Computed values

r2SCAN+U run on Ca2Cu3O5 (space group Cmmm) finished: largest atomic moment = 0.59 μB, magnetisation = 0.00 T